1. CuAl (C2/m), Co-on-Al substitution (Co_Al), Al sublattice 4i, first neighbor Cu, first-neighbor distance 2.50 Å, cell choice β = 125°: r2SCAN meta-GGA (remark: not checked against measurements) ΔE_f relative to the most stable Co site (Cu-rich limit set by E_f = 0 for a native defect) 1.58 eV, ΔE_f relative to the most stable Co site (Al-rich limit set by E_f = 0 for a native defect) 2.49 eV, E_f − E_f,min for Co sites at mid-range chemical potentials 2.04 eV
2. RhAl (Pm-3m), Co on Al's site: RPBE (remark: not checked against measurements) ΔE_f relative to the most stable Co site (Rh-rich limit set by E_f = 0 for a native defect) 0.00 eV, ΔE_f relative to the most stable Co site (Al-rich limit set by E_f = 0 for a native defect) 2.40 eV, E_f − E_f,min for Co sites at mid-range chemical potentials 0.89 eV